Computed values

- zinc-blende CdSe (F-43m), (100) surface: r2SCAN E_surf 0.5 J m-2
- AgPN₂ (No. 122), (100)-oriented surface: r2SCAN E_surf 1.6 J m-2
- La₂HgO₂S₂ (No. 12), (310)-oriented surface: r2SCAN E_surf 0.6 J m-2
- CaHg3Sn (I4mm), (105) surface: r2SCAN (remark: perhaps lowered by a distortion) E_surf 0.3 J m-2
- KNaTeO₃ (No. 147), (11-22)-oriented surface: r2SCAN E_surf 0.3 J m-2
- PbCu₂O₂ (No. 15), (111)-oriented surface: r2SCAN E_surf 0.5 J m-2
- Cu₂ZnSnTe₃Se (No. 1), (-111)-oriented surface: r²SCAN+rVV10 E_surf 0.5 J m-2
- LiNiSnO4 (Imma), (001) surface: r2SCAN E_surf 1.0 J m-2